Q: What does r2SCAN+rVV10 give for (111)-oriented polar orthorhombic Hf0.5Zr0.5O2 (space group Pca2_1) between short-circuited (0001)-oriented ruthenium electrodes (6 cation planes thick, ordered alloy, hcp Ru strained to fit the film, abrupt single-domain model, polarization counted from cubic fluorite, with Si in place of all the outermost cations at its top interface, polarized toward the top interface, at the interface that the polarization points away from) (remark: not checked against measurements; the film became distorted at an interface)?
A: The number of contacts from film O to electrode Ru, normalized by interface area is 11.0 per nm², the d_min(O_film–Ru_electrode) is 1.98 Å, the average O(film)–Ru(electrode) bond length is 2.18 Å, the number of contacts from film Zr to electrode Ru, normalized by interface area is 17.7 per nm², the d_min(Zr_film–Ru_electrode) is 2.96 Å and the average Zr(film)–Ru(electrode) bond length is 3.45 Å.